DFT results

* Pd5Sn (Cmmm), neutral Pd vacancy (site 3 of 3), 36-atom cell: r²SCAN N(E) within ~0.4 eV of EF 0.664 states/eV per atom
* HfZr2MoN4 (P3m1), neutral N interstitial, 32-atom cell: HSEsol N(E) within ~0.4 eV of EF 0.254 states/eV per atom
* VPt14Zn (P4/mmm), Au substituting for Pt (site 1 of 5), 1 in 28: HISS N(E) within ~0.4 eV of EF 0.615 states/eV per atom
* intermetallic Sc4Pd2AgGa (#166): SG4 N(E) within ~0.4 eV of EF 0.761 states/eV per atom
* tantalum tungsten vanadium sulfide TaWV2S8 (#187), H_i (q = 0) defect, 36 atoms per supercell: r2SCAN+D3(BJ) N(E) within ~0.4 eV of EF 0.282 states/eV per atom, spin polarization around the Fermi energy -44.28 %, net μ_spin per cell 6.681 μB, largest single-site spin moment (m_max) 0.971 μB
* Zr3Hf2C2N3 (#160), P_C defect (next to 3 Hf and 3 Zr), site fraction 1/8: r²SCAN N(E) within ~0.4 eV of EF 0.241 states/eV per atom
* YPdAu4 (R3m): LDA N(E) within ~0.4 eV of EF 0.420 states/eV per atom
* strontium triarsenide (#12), P_As defect (3-fold site), site fraction 1/48: r2SCAN+D3(BJ)-ATM N(E) within ~0.4 eV of EF 0.087 states/eV per atom
* intermetallic Pt7Cu (#225): SOGGA N(E) within ~0.4 eV of EF 1.208 states/eV per atom
* molybdenum mononitride (#221), F_N defect, site fraction 1/12: MS-B86bl N(E) within ~0.4 eV of EF 0.392 states/eV per atom
* Ti8CO4 (P-4m2), neutral Ti interstitial, 26-atom cell: PBEsol N(E) within ~0.4 eV of EF 0.582 states/eV per atom
* InGa4P2Sb3 (Cm), Si substituting for Ga (next to 1 P and 3 Sb), 1 in 12: r2SCAN+SOC N(E) within ~0.4 eV of EF 0.179 states/eV per atom